Computed values

InCr2Nb3 in P-1, #2 by r2SCAN meta-GGA -> ΔH_f 0.0 eV per atom